Simulation summary

Compound & Symmetry & Theory & Calculated band gap [eV] \\
\hline
WRu2Zn & Fm-3m & DFT (PBEsol) & 0.00 \\